DFT results

* β-Ga₂O₃:V (C2/m) with [V] = 1.6×10²¹ cm⁻³ (4.17% of the Ga sites), neutral dopant in a periodic supercell, site coordinated by 6 O, undoped r2SCAN lattice parameters, C_s site symmetry, without SOC: r2SCAN meta-GGA (remark: not checked against measurements) average energy above E_V of the second-lowest majority-spin V d-derived level in the CB 5.66 eV, second-lowest majority-spin V d resonant band minimum in the conduction band relative to the VBM 5.13 eV, upper edge of the second-lowest majority-spin vanadium d level in the conduction band above the valence-band maximum 6.12 eV, occupation of the second-lowest resonant V d level in the conduction band, spin-majority channel 0.0 %, V weight of the second-lowest majority-spin V d level in the CB 54 %